Calculated properties

Formula	Space group	Case	Theory	CBM depth below vacuum [eV]
Al2PAs	Pmn21	(100) surface, 5.9 Å film	PBEsol+D3(BJ)	4.4